Simulation summary

Crystal; System; Functional; Remark; Initial-state Ga 1s binding-energy shift (relative to its element's mean in the defect-free film) [eV]; Initial-state Ga 1s binding-energy shift (relative to the same atom without the defect) [eV]
low-density amorphous InGaZnO₄ (5.53 g/cm³); "Ga atom (bonded to 4 O; 3.83 Å from the defect) at an O vacancy (charge +2; the missing O was bonded to 1 Ga and 2 Zn; nearest metals Zn at 2.2 Å, Ga at 2.3 Å, Zn at 2.5 Å, Zn at 3.1 Å and Ga at 3.7 Å)"; r2SCAN meta-GGA; "not checked against measurements; a learned potential made the glass; without the cell's charged background, about 0.2 eV higher per unit of positive charge; with the core hole its sign may differ"; 0.09; 0.45